{"compound": "β-Si3N4(0001) with 6.0 NH2 and 6.0 NH per nm²", "system": "reaction N-H* + SiMe(NMe2)3 → N-SiMe(NMe2)2* + HNMe2 (first ligand exchange), 1.50 nm² cell", "method": "ωB97M-V//r²SCAN+rVV10 with a CCSD(T) cluster correction", "remark": "r2SCAN+rVV10 missed its lab check on barriers", "Ea (relative to the adsorbed state) [eV]": 2.08, "saddle-point energy relative to the separated reactants [eV]": 1.38, "reverse barrier height with respect to the products in their adsorbed state [eV]": 2.21, "maximum uphill energy along the full pathway through desorption, from any state to any later one [eV]": 2.08}
{"compound": "H/Si(111) at a coverage of one H on every top-layer Si atom", "system": "etch step (*Si)3Si(OH) + H2O(g) → (*Si)2Si(OH)2 + *SiH (H2O breaking the Si-Si back bond), 1.15 nm² cell", "method": "RPBE//r²SCAN+rVV10", "remark": "r2SCAN+rVV10 missed its lab check on barriers", "forward barrier from the adsorbed state [eV]": 2.21, "relative TS energy (separated reactants = 0) [eV]": 2.04, "reverse barrier height [eV]": 1.59}
{"compound": "OH-functionalized (0001) surface of 4H-SiC (one Si–OH bond per top Si atom)", "system": "etch step (*C)3Si(OH) + HF(g) + H2O(g) → (*C)2SiF(OH) + *CH + H2O(g) (HF breaking the Si-C back bond, with H2O as the proton's relay), 0.98 nm² cell", "method": "HSE06-D3(BJ)//r²SCAN+rVV10", "remark": "r2SCAN+rVV10 missed its lab check on barriers; on the hexagonally stacked one of this polytype's two terraces", "forward barrier from the adsorbed state [eV]": 3.87, "relative TS energy (separated reactants = 0) [eV]": 2.92, "energy barrier for the back reaction from the adsorbed product complex [eV]": 1.57}
{"compound": "LaF3(0001)", "system": "ligand transfer F* + TiCl4 → Cl* + TiFCl3, which hands Cl to a top La atom (originally bonded to 9 F), 1.33 nm² cell", "method": "rev-vdW-DF2//r²SCAN+rVV10", "remark": "r2SCAN+rVV10 missed its lab check on barriers; a higher saddle may lie on the way; other bonds change too; the saddle may be that of another motion", "activation energy Ea, referenced to the adsorbed state [eV]": 0.42, "transition-state energy vs. reactants at infinite separation [eV]": -0.57, "energy barrier of the back reaction from the adsorbed products [eV]": 0.68, "effective activation energy Ea,eff (largest uphill climb from any state to a later one, desorption included) [eV]": 0.94}
{"compound": "Cu2O(100) with 5.6 bridging OH per 100 Å² (model for the native oxide on copper)", "system": "reaction O-H* + HfCl4 → O-HfCl3* + HCl, 1.43 nm² cell", "method": "r²SCAN+rVV10", "remark": "this method missed its lab check on barriers", "activation energy Ea referenced to the adsorbed state [eV]": 0.89, "ETS − E(separated reactants) [eV]": -0.92}
{"compound": "otherwise clean Si0.5Ge0.5(001)-2×1, strained to the lattice of Si (−2.0%)", "system": "reaction Ge2H5* → GeH2* + GeH3* (decomposition of an adsorbed fragment; the group's GeH3 moves to a surface Si atom that is two bonds from its site, and its Ge atom bonds to a surface Si atom that is bonded to its site) at the two atoms of one dimer (Si-Ge2H5 and Si-H), 2.36 nm² cell", "method": "r²SCAN+rVV10", "remark": "this method missed its lab check on barriers; one random arrangement of the alloy; the saddle covers only part of the step", "reaction barrier [eV]": 2.16}
{"compound": "bare monoclinic HfO2(001)", "system": "etch step SF4(g) → F (on 1 Hf) + F (on 2 Hf) + SF2 (on 1 O) (SF4 breaking its S-F bond), 1.06 nm² cell", "method": "r²SCAN+rVV10", "remark": "not checked against measurements; no saddle was found; the surface is metastable, as it has a lower form", "barrier height measured from the initial state of the reaction path [eV]": 0.00}
{"compound": "a-SiO2 with an OH site density of 4.1 sites/nm²", "system": "reaction C6H15OSi* + H* → C6H16OSi at a full inhibitor layer of (tert-butyl)(dimethylamino)dimethylsilane (bound by SiMe2(tBu)(NMe2) + H* → SiC6H15* + C2H7N; 2.1 per nm²), 1.45 nm² cell", "method": "r²SCAN+rVV10", "remark": "this method missed its lab check on layers' densities and losses; one patch of a glass that a learned potential made; the products lie above the transition state; the slab has a lower form", "activation energy barrier [eV]": 1.37}
{"compound": "amorphous WO3 with an OH density of 4.1 nm⁻², as a model of native W oxide", "system": "reaction RuCp2 → C10H9Ru* + H* (by C-H scission; RuCp2 = bis(cyclopentadienyl)ruthenium), 1.46 nm² cell", "method": "r²SCAN+rVV10", "remark": "this method missed its lab check on barriers; one patch of a glass that a learned potential made", "activation energy Ea referenced to the adsorbed state [eV]": 1.65, "ETS − E(separated reactants) [eV]": 0.65}
{"compound": "TiN (100), bare", "system": "reaction [C2H6N]* + Mo(PhEt)2 → [C2H6N]Mo(PhEt)* + PhEt (Mo(PhEt)2 = bis(ethylbenzene)molybdenum) at a full inhibitor layer of bis(dimethylamino)dimethylsilane (bound by SiMe2(NMe2)2 → SiC4H12N* + C2H6N*; 1.1 per nm²), less one molecule per cell,, 1.78 nm² cell", "method": "r²SCAN+rVV10", "remark": "not checked against measurements; from a constrained structure, not a true saddle; its electronic state is in doubt; the true top may be higher", "activation energy Ea referenced to the adsorbed state [eV]": 2.15}
{"compound": "hydroxylated m-ZrO2(-111) slab carrying 4.5 bridging OH per nm²", "system": "reaction C6H11O* + H* → C6H12O at a full inhibitor layer of 3-hexyne (bound by hexyne + H* → C6H11*; 3.0 per nm²), 1.33 nm² cell", "method": "rev-vdW-DF2//r²SCAN+rVV10", "remark": "r2SCAN+rVV10 missed its lab check on layers' densities and losses", "activation energy barrier [eV]": 1.11, "reaction energy to the adsorbed products [eV]": 0.97, "ΔE_rxn (separated products) [eV]": 1.99, "by-product desorption energy [eV]": 1.02}
{"compound": "AlN(0001) surface terminated by NH2 on three quarters of the top Al and by NH3 on the remaining quarter", "system": "reaction N-H* + Ru(dmbd)(CO)3 → N-Ru(CO)3(dmbd·H)* (Ru(dmbd)(CO)3 = tricarbonyl(2,3-dimethylbutadiene)ruthenium), 1.00 nm² cell", "method": "r²SCAN+rVV10", "remark": "this method missed its lab check on barriers; the polar slab has an unscreened field", "activation energy Ea referenced to the adsorbed state [eV]": 2.63, "ETS − E(separated reactants) [eV]": 1.96}
{"compound": "clean Ru(0001)", "system": "reaction C6H6 → C6H5* + H* (by C-H scission), 1.01 nm² cell", "method": "r²SCAN+rVV10", "remark": "this method missed its lab check on barriers", "activation energy Ea referenced to the adsorbed state [eV]": 0.87, "ETS − E(separated reactants) [eV]": -1.90}
{"compound": "bare W(110)", "system": "reaction MoOF4 → MoOF3* + F* at a full inhibitor layer of acetic acid (bound by AcOH → C2H3O2* + ½ H2; 7.4 per nm²), 1.48 nm² cell", "method": "optB88-vdW//r²SCAN+rVV10", "remark": "not checked against measurements; an unconfirmed saddle; its electronic state is in doubt; the adsorbed precursor is ionized, so this holds only at about one per cell; the inhibitors move aside, over an unknown barrier; the top may be a constrained point on the way into the layer", "activation energy Ea referenced to the adsorbed state [eV]": 2.31}
{"compound": "a-TiO2 with an OH site density of 4.1 sites/nm²", "system": "reaction Mo(CO)6 → Mo(CO)5* + CO, 1.46 nm² cell", "method": "ωB97M-V//r²SCAN+rVV10", "remark": "r2SCAN+rVV10 missed its lab check on barriers; one patch of a glass that a learned potential made", "activation energy Ea referenced to the adsorbed state [eV]": 1.30, "ETS − E(separated reactants) [eV]": 0.56}
{"compound": "Ge(001) 2×1 surface without co-adsorbates", "system": "reaction SiH3* → SiH2* + H* (decomposition of an adsorbed fragment; the group's H moves to a surface Ge atom that is bonded to its site, and its Si atom bonds to a surface Ge atom that is bonded to its site) at neighbouring atoms of two dimers in one row (Ge-SiH3 and Ge-H), 2.56 nm² cell", "method": "r²SCAN+rVV10", "remark": "this method missed its lab check on barriers; a state with two lone dangling bonds may have a lower, spin-polarized form", "reaction barrier [eV]": 0.60, "activation energy of the reverse reaction [eV]": 0.53}
{"compound": "clean Ir(111)", "system": "reaction N2H4 → NHNH2* + H* (dissociative adsorption), 1.02 nm² cell", "method": "rev-vdW-DF2//r²SCAN+rVV10", "remark": "r2SCAN+rVV10 missed its lab check on barriers", "Ea (relative to the adsorbed state) [eV]": 0.71, "saddle-point energy relative to the separated reactants [eV]": -0.88, "activation energy of the reverse reaction [eV]": 0.56}
{"compound": "a-Al2O3 with an OH site density of 7.2 sites/nm²", "system": "reaction O-H* + Mo(NtBu)2(NMe2)2 → O-Mo(NtBu)2(NMe2)* + HNMe2 (Mo(NtBu)2(NMe2)2 = bis(tert-butylimido)bis(dimethylamido)molybdenum) at a full inhibitor layer of aniline (bound by aniline + OH* → C6H6N* + H2O; 4.5 per nm²), 1.11 nm² cell", "method": "ωB97M-V//r²SCAN+rVV10", "remark": "not checked against measurements; a surface atom is drawn up, over an unknown barrier; crowded by its periodic images; from a constrained structure, not a true saddle; one patch of a glass that a learned potential made; the slab has a lower form", "activation energy Ea referenced to the adsorbed state [eV]": 10.02}
{"compound": "GaN (10-10) surface, otherwise clean", "system": "reaction CH3* + H* → CH4(g) (recombinative desorption) at two top atoms that surface each other across a trough (Ga-CH3 and N-H), 1.32 nm² cell", "method": "rev-vdW-DF2//r²SCAN+rVV10", "remark": "r2SCAN+rVV10 missed its lab check on barriers", "reaction barrier [eV]": 1.45, "reverse barrier height with respect to the products in their adsorbed state [eV]": 0.67}
{"compound": "adsorbate-free Si(001)-(2×1) with one Sb atom immediately below the reaction site", "system": "reaction GeH4(g) → GeH3* + H* (dissociative adsorption) at the two atoms of one dimer (bare Si and bare Si), 2.36 nm² cell", "method": "RPBE//r²SCAN+rVV10", "remark": "r2SCAN+rVV10 missed its lab check on barriers; a barrierless path may exist", "Ea (relative to the adsorbed state) [eV]": 0.41, "saddle-point energy relative to the separated reactants [eV]": 0.39, "activation energy of the reverse reaction [eV]": 2.00}
{"compound": "a-Si2N2O", "system": "reaction Si-N + NH3 → Si-NH2 + H-N of one molecule with one Si-N bond, at one 1.75 Å bond picked as typical, with the attacked Si bonded to 4 N, and the leaving N to 3 Si at angles of 90° and 151° to the bond", "method": "PBE0-D3(BJ) on r²SCAN+rVV10 geometries", "remark": "barely checked against measurements; a learned potential made the glass; other bonds change too; probably about 0.2 eV too low, to judge by coupled cluster on molecules; the highest of 2 saddles; includes the molecule's move from another atom, where it may react more easily; leaves out any barrier to the bond's final parting", "activation energy relative to the molecule's lowest-energy state next to the bond [eV]": 2.55}
{"compound": "clean Mo(110)", "system": "reaction Ru(tmm)(CO)3 → Ru(tmm)(CO)3* (between the inhibitors; Ru(tmm)(CO)3 = tricarbonyl(trimethylenemethane)ruthenium) at a full inhibitor layer of (dimethylamino)trimethylsilane (bound by SiMe3(NMe2) → SiC5H14N* + ½ H2; 2.0 per nm²), 1.54 nm² cell", "method": "r²SCAN+rVV10", "remark": "not checked against measurements; its electronic state is in doubt; the inhibitors move aside, over an unknown barrier; the top may be a constrained point on the way into the layer", "activation energy Ea referenced to the adsorbed state [eV]": 0.58}
{"compound": "H/Ge(001)-(2×1)", "system": "reaction PH3(g) + H* → PH2* + H2(g) (exchange with a surface group; the two bonds swap partners) at a surface Sn atom next to Ge, 2.56 nm² cell", "method": "r²SCAN+rVV10", "remark": "not checked against measurements", "Ea (relative to the adsorbed state) [eV]": 1.66, "saddle-point energy relative to the separated reactants [eV]": 1.47, "reverse barrier height with respect to the products in their adsorbed state [eV]": 1.95, "maximum uphill energy along the full pathway through desorption, from any state to any later one [eV]": 1.66}
{"compound": "bare cubic TaN(100), distorted", "system": "reaction MoF6 → MoF5* + F*, 1.54 nm² cell", "method": "optB88-vdW//r²SCAN+rVV10", "remark": "r2SCAN+rVV10 missed its lab check on barriers; a lower path may exist; a structure isn't fully relaxed; its electronic state is in doubt; the ideal slab's distortion is peculiar to this cell", "activation energy Ea referenced to the adsorbed state [eV]": 0.11, "ETS − E(separated reactants) [eV]": -5.00}